DFT results

formula & space group & system & method & theoretical band gap [eV] \\
\hline
Ru2Co2NiAl5 & R-3m & (11-20) surface plane, 6.1 Å thin film & DFT-HSE06 & 0.0 \\
FeAu4 & - & (101)-oriented film, ~8 Å slab cut parallel to {551} of the cubic parent structure, with Ag occupying the outermost Au sites & DFT-HSE06 & 0.0 \\
W2Pt4Ni3 & - & (100)-oriented film, ≈8-Å-thick layer with the outermost Ni substituted by Cu, indices in the ordered crystal's lattice basis & HSE03 & 0.0 \\
NiAuIn2 & - & (11-20)-oriented film, t ≈ 8 Å, outermost In atoms replaced with Al & PBEsol+DMFT & 0.0 \\
Co2Hf3Ge4 & C2/m & - & HSEsol & 0.0 \\
Mo2IrCo & P4/mmm & (1 1 0) surface plane, 5.7 Å thin film & DFT-HSE06 & 0.0 \\
Bi4YIn3O12 & P1 & - & DFT-r2SCAN & 3.4 \\
Sc3ZnN & Cmcm & (1 1 0) surface plane, 6.3 Å thin film & DFT-HSE06 & 0.0 \\